{"formula": "ordered Au2PbAs0.5PSb0.5", "sg": "Cm", "xc": "RPBE", "remark": "doubtful: it includes the strain energy of another functional's geometry", "energy of mixing from Au4Pb2P3Sb and Au4Pb2As3Sb in the Cm structure [meV/atom]": -2.756}